{"compound": "non-crystalline In-Ga oxide of metal composition In:Ga = 3:1", "system": "O atom (bonded to 2 In and 1 Ga at 1.87 to 2.12 Å) (the higher in coupling of 2 such), defect-free, melt-quenched sample 1", "method": "r²SCAN with semicore states", "remark": "such values missed their lab check; a learned potential made the glass", "¹⁷O QCC (C_Q) [MHz]": 5.58}
{"compound": "a-InGaZnO (In:Ga:Zn = 5:1:6)", "system": "O atom (bonded to 2 In and 2 Zn; 2.82 Å from the defect) at an O vacancy holding one H (charge +1; as H on metal; the missing O was bonded to 3 In; nearest metals In at 2.1 Å, In at 2.3 Å, In at 2.6 Å, In at 2.9 Å and In at 3.3 Å)", "method": "LAK on r²SCAN geometries", "remark": "such values missed their lab check; a learned potential made the glass", "¹⁷O QCC (C_Q) [MHz]": -1.61}
{"compound": "a-InGaZnO (In:Ga:Zn = 3:2:1)", "system": "O atom (bonded to 1 In, 2 Ga and 1 Zn; to 1 In and 2 Ga without the defect; 2.99 Å from the defect) at an O vacancy holding one H (charge -1; as H on metal; the missing O was bonded to 2 In and 1 Zn; nearest metals In at 2.0 Å, Zn at 2.3 Å, In at 2.5 Å, Ga at 2.8 Å and Ga at 3.4 Å)", "method": "DFT-r2SCAN", "remark": "such values missed their lab check; a learned potential made the glass; it may ionize in a larger cell; metals trap two of the electrons, and in HSE06 such forms are almost never as stable as charge +1", "¹⁷O QCC (C_Q) [MHz]": 2.40, "EFG tensor asymmetry": 0.67}
{"compound": "a-InGaZnO (In:Ga:Zn = 2:1:2)", "system": "O atom (bonded to 2 Ga and 1 Zn; 2.41 Å from the defect) at interstitial H (charge -1; as H on metal; nearest metals Zn at 1.6 Å, Zn at 1.7 Å, Ga at 2.8 Å, Zn at 3.3 Å and Ga at 3.3 Å)", "method": "HSE06 on r²SCAN geometries", "remark": "such values missed their lab check; a learned potential made the glass; usually not the lowest form at this charge; the sign means little, as η is near 1", "¹⁷O QCC (C_Q) [MHz]": -4.79}
{"compound": "non-crystalline In-Ga oxide of metal composition In:Ga = 1:2", "system": "O atom (bonded to 2 In and 2 Ga at 1.92 to 2.23 Å), defect-free, melt-quenched sample 2", "method": "r²SCAN with semicore states", "remark": "such values missed their lab check; a learned potential made the glass", "¹⁷O QCC (C_Q) [MHz]": 1.45}
{"compound": "non-crystalline In-Zn oxide of metal composition In:Zn = 1:1", "system": "O atom (bonded to 2 In and 2 Zn; 2.84 Å from the defect) at interstitial H (charge -1; as H on metal; nearest metals Zn at 1.8 Å, In at 1.9 Å, Zn at 2.0 Å, Zn at 3.0 Å and In at 3.1 Å)", "method": "HSE06 on r²SCAN geometries", "remark": "such values missed their lab check; a learned potential made the glass; it may ionize in a larger cell; usually not the lowest form at this charge", "¹⁷O QCC (C_Q) [MHz]": 2.58}
{"compound": "amorphous In-Zn oxide (In:Zn = 5:1)", "system": "O atom (bonded to 3 In and 1 Zn; 3.38 Å from the defect) at an O vacancy holding two H (charge +2; as one H on metal and a hydroxyl; the missing O was bonded to 3 In; nearest metals In at 2.1 Å, In at 2.1 Å, In at 2.3 Å, In at 3.4 Å and In at 3.6 Å)", "method": "DFT-r2SCAN", "remark": "such values missed their lab check; a learned potential made the glass; includes a lasting rearrangement of the glass", "¹⁷O QCC (C_Q) [MHz]": 2.69, "EFG tensor asymmetry": 0.63}
{"compound": "InGaZnO4 in the amorphous state", "system": "O atom (bonded to 1 In and 3 Zn; 2.98 Å from the defect) at an O vacancy (charge +2; the missing O was bonded to 1 Ga and 2 Zn; nearest metals Zn at 2.0 Å, Zn at 2.0 Å, Ga at 2.6 Å, Ga at 2.9 Å and In at 3.7 Å)", "method": "HSE06 on r²SCAN geometries", "remark": "such values missed their lab check; a learned potential made the glass; includes a lasting rearrangement of the glass", "¹⁷O QCC (C_Q) [MHz]": -3.14}
{"compound": "a-InGaZnO (In:Ga:Zn = 2:1:1)", "system": "O atom (bonded to 3 In and 1 Zn; 3.06 Å from the defect) at interstitial H (charge -1; as a hydroxyl; nearest metals In at 2.5 Å, In at 2.7 Å, Zn at 2.8 Å, Zn at 2.8 Å and In at 2.9 Å)", "method": "DFT-r2SCAN", "remark": "such values missed their lab check; a learned potential made the glass; the structure isn't a minimum in HSE06; metals trap two of the electrons, and in HSE06 such forms are almost never as stable as charge +1; includes a lasting rearrangement of the glass; the sign means little, as η is near 1", "¹⁷O QCC (C_Q) [MHz]": 2.96, "EFG tensor asymmetry": 0.99}
{"compound": "a-InGaZnO (In:Ga:Zn = 5:1:3)", "system": "O atom (bonded to 3 In and 1 Zn; 2.81 Å from the defect) at an O vacancy holding one H (charge +1; as H on metal; the missing O was bonded to 2 In, 1 Ga and 1 Zn; nearest metals Ga at 2.0 Å, In at 2.3 Å, In at 2.5 Å, Zn at 2.5 Å and In at 3.4 Å)", "method": "DFT-r2SCAN", "remark": "such values missed their lab check; a learned potential made the glass", "¹⁷O QCC (C_Q) [MHz]": -3.40, "EFG tensor asymmetry": 0.88}
{"compound": "Ga2O3 in the amorphous state", "system": "O atom (bonded to 3 Ga; 2.55 Å from the defect) at interstitial H (charge -1; as H on metal; nearest metals Ga at 1.6 Å, Ga at 1.9 Å, Ga at 2.8 Å, Ga at 2.9 Å and Ga at 2.9 Å)", "method": "LAK on r²SCAN geometries", "remark": "such values missed their lab check; a learned potential made the glass; usually not the lowest form at this charge", "¹⁷O QCC (C_Q) [MHz]": 5.69}
{"compound": "a-InGaZnO (In:Ga:Zn = 1:3:6)", "system": "O atom (bonded to 1 In and 3 Zn; to 4 Zn without the defect; 3.83 Å from the defect) at an O vacancy holding two H (charge +2; as one H on metal and a hydroxyl; the missing O was bonded to 1 Ga and 3 Zn; nearest metals Ga at 1.8 Å, Zn at 2.1 Å, Zn at 2.3 Å, Zn at 2.8 Å and Zn at 3.3 Å)", "method": "DFT-r2SCAN", "remark": "such values missed their lab check; a learned potential made the glass; the structure isn't a minimum in HSE06; the sign means little, as η is near 1", "¹⁷O QCC (C_Q) [MHz]": 2.13, "EFG tensor asymmetry": 1}
{"compound": "a-InGaZnO (In:Ga:Zn = 4:1:1)", "system": "O atom (bonded to 3 In and 1 Ga; 2.94 Å from the defect) at an O vacancy holding two H (charge +2; as one H on metal and a hydroxyl; the missing O was bonded to 2 In, 1 Ga and 1 Zn; nearest metals In at 1.6 Å, Ga at 2.4 Å, In at 2.5 Å, Zn at 2.8 Å and In at 3.7 Å)", "method": "DFT-r2SCAN", "remark": "such values missed their lab check; a learned potential made the glass", "¹⁷O QCC (C_Q) [MHz]": 3.61, "EFG tensor asymmetry": 0.50}
{"compound": "a-InGaZnO (In:Ga:Zn = 1:3:2)", "system": "O atom (bonded to 3 Ga; 2.71 Å from the defect) at an O vacancy holding one H (charge +1; as H on metal; the missing O was bonded to 3 Ga; nearest metals Ga at 1.7 Å, Ga at 1.9 Å, Ga at 2.0 Å, Zn at 3.5 Å and Zn at 3.5 Å)", "method": "HSE06 on r²SCAN geometries", "remark": "such values missed their lab check; a learned potential made the glass", "¹⁷O QCC (C_Q) [MHz]": 6.42}
{"compound": "In2O3 in the amorphous state", "system": "O atom (bonded to 3 In; 2.62 Å from the defect) at an O vacancy (charge +2; the missing O was bonded to 4 In; nearest metals In at 2.2 Å, In at 2.3 Å, In at 2.3 Å, In at 2.7 Å and In at 3.6 Å)", "method": "DFT-r2SCAN", "remark": "such values missed their lab check; a learned potential made the glass; includes a lasting rearrangement of the glass", "¹⁷O QCC (C_Q) [MHz]": 2.03, "EFG tensor asymmetry": 0.78}
{"compound": "a-InGaZnO (In:Ga:Zn = 1:2:1)", "system": "O atom (bonded to 2 Ga and 1 Zn; 2.40 Å from the defect) at an O vacancy holding one H (charge -1; as H on metal; the missing O was bonded to 1 In and 2 Ga; nearest metals In at 1.6 Å, Ga at 1.7 Å, Ga at 2.0 Å, Zn at 3.4 Å and In at 3.8 Å)", "method": "HSE06 on r²SCAN geometries", "remark": "such values missed their lab check; a learned potential made the glass; metals trap two of the electrons, and in HSE06 such forms are almost never as stable as charge +1", "¹⁷O QCC (C_Q) [MHz]": 4.84}
{"compound": "a-InGaZnO (In:Ga:Zn = 2:3:1)", "system": "O atom (bonded to 2 In and 2 Ga; 3.30 Å from the defect) at an O vacancy (charge 0; the missing O was bonded to 1 In, 1 Ga and 1 Zn; nearest metals Ga at 1.4 Å, Zn at 2.0 Å, In at 2.0 Å, In at 3.3 Å and Zn at 3.4 Å)", "method": "DFT-r2SCAN", "remark": "such values missed their lab check; a learned potential made the glass", "¹⁷O QCC (C_Q) [MHz]": 1.94, "EFG tensor asymmetry": 0.46}
{"compound": "non-crystalline In-Zn oxide of metal composition In:Zn = 1:3", "system": "O atom (bonded to 2 In and 2 Zn; 3.19 Å from the defect) at an O vacancy holding one H (charge +1; as H on metal; the missing O was bonded to 2 In and 1 Zn; nearest metals Zn at 1.8 Å, In at 2.1 Å, Zn at 2.7 Å, In at 2.7 Å and Zn at 2.9 Å)", "method": "HSE06 on r²SCAN geometries", "remark": "such values missed their lab check; a learned potential made the glass; includes a lasting rearrangement of the glass; the sign means little, as η is near 1", "¹⁷O QCC (C_Q) [MHz]": 1.78}
{"compound": "amorphous In-Ga-Zn oxide (In:Ga:Zn = 1:4:1)", "system": "O atom (bonded to 1 In and 2 Ga at 1.86 to 2.19 Å), defect-free, quenched sample 2", "method": "HSE06 on r²SCAN geometries", "remark": "such values missed their lab check; a learned potential made the glass", "¹⁷O QCC (C_Q) [MHz]": 6.67}
{"compound": "non-crystalline In-Ga oxide of metal composition In:Ga = 1:1", "system": "O atom (bonded to 1 In and 2 Ga; to 1 In and 3 Ga without the defect; 2.10 Å from the defect) at an O vacancy (charge +2; the missing O was bonded to 3 In and 1 Ga; nearest metals In at 2.2 Å, Ga at 2.3 Å, In at 2.5 Å, In at 2.6 Å and Ga at 3.8 Å)", "method": "LAK on r²SCAN geometries", "remark": "such values missed their lab check; a learned potential made the glass", "¹⁷O QCC (C_Q) [MHz]": 4.70}
{"compound": "amorphous Ga-Zn oxide (Ga:Zn = 1:1)", "system": "O atom (bonded to 3 Ga; 2.90 Å from the defect) at interstitial H (charge -1; as H on metal; nearest metals Zn at 1.6 Å, Ga at 2.2 Å, Ga at 2.4 Å, Ga at 2.9 Å and Ga at 3.0 Å)", "method": "LAK on r²SCAN geometries", "remark": "such values missed their lab check; a learned potential made the glass; usually not the lowest form at this charge", "¹⁷O QCC (C_Q) [MHz]": 5.01}
{"compound": "a-InGaZnO (In:Ga:Zn = 1:1:2)", "system": "O atom (bonded to 2 In and 1 Zn; to 2 In and 2 Zn without the defect; 2.41 Å from the defect) at an O vacancy holding two H (charge 0; as two H on metals; the missing O was bonded to 1 In and 3 Zn; nearest metals Zn at 1.8 Å, In at 2.1 Å, Zn at 2.1 Å, Zn at 2.6 Å and Zn at 3.5 Å)", "method": "DFT-r2SCAN", "remark": "such values missed their lab check; a learned potential made the glass", "¹⁷O QCC (C_Q) [MHz]": 3.96, "EFG tensor asymmetry": 0.35}
{"compound": "non-crystalline Ga-Zn oxide of metal composition Ga:Zn = 1:5", "system": "O atom (bonded to 4 Zn; 3.97 Å from the defect) at interstitial H (charge -1; as a hydroxyl; nearest metals Zn at 2.4 Å, Zn at 2.4 Å, Zn at 2.6 Å, Zn at 2.6 Å and Zn at 3.3 Å)", "method": "LAK on r²SCAN geometries", "remark": "such values missed their lab check; a learned potential made the glass; it may ionize in a larger cell; metals trap two of the electrons, and in HSE06 such forms are almost never as stable as charge +1; includes a lasting rearrangement of the glass; the sign means little, as η is near 1", "¹⁷O QCC (C_Q) [MHz]": 2.12}
{"compound": "non-crystalline In-Zn oxide of metal composition In:Zn = 2:1", "system": "O atom (bonded to 3 In; 2.63 Å from the defect) at interstitial H (charge -1; as H on metal; nearest metals Zn at 1.6 Å, In at 2.1 Å, In at 3.1 Å, In at 3.6 Å and Zn at 3.6 Å)", "method": "HSE06 on r²SCAN geometries", "remark": "such values missed their lab check; a learned potential made the glass; usually not the lowest form at this charge", "¹⁷O QCC (C_Q) [MHz]": 4.39}
{"compound": "amorphous Ga-Zn oxide (Ga:Zn = 5:1)", "system": "O atom (bonded to 2 Ga and 1 Zn at 1.77 to 1.88 Å), defect-free, quenched sample 2", "method": "r²SCAN with semicore states", "remark": "such values missed their lab check; a learned potential made the glass", "¹⁷O QCC (C_Q) [MHz]": 5.13}
{"compound": "non-crystalline Ga-Zn oxide of metal composition Ga:Zn = 2:1", "system": "O atom (bonded to 2 Ga and 2 Zn at 1.86 to 2.13 Å), defect-free, melt-quenched sample 1", "method": "DFT-r2SCAN", "remark": "such values missed their lab check; a learned potential made the glass", "¹⁷O QCC (C_Q) [MHz]": -1.81, "EFG tensor asymmetry": 0.49}
{"compound": "a-InGaZnO (In:Ga:Zn = 3:1:1)", "system": "O atom (bonded to 2 In and 2 Zn; 2.62 Å from the defect) at interstitial H (charge +1; as a hydroxyl; nearest metals In at 2.6 Å, Zn at 2.7 Å, In at 2.7 Å, Ga at 2.7 Å and In at 2.8 Å)", "method": "HSE06 on r²SCAN geometries", "remark": "such values missed their lab check; a learned potential made the glass; the sign means little, as η is near 1", "¹⁷O QCC (C_Q) [MHz]": 3.13}
{"compound": "a-InGaZnO (In:Ga:Zn = 1:1:4)", "system": "O atom (bonded to 1 Ga and 3 Zn; 2.97 Å from the defect) at an O vacancy holding two H (charge +2; as one H on metal and a hydroxyl; the missing O was bonded to 4 Zn; nearest metals Zn at 2.0 Å, Zn at 2.3 Å, Zn at 2.3 Å, Zn at 2.3 Å and Zn at 3.5 Å)", "method": "HSE06 on r²SCAN geometries", "remark": "such values missed their lab check; a learned potential made the glass; the sign means little, as η is near 1", "¹⁷O QCC (C_Q) [MHz]": 2.51}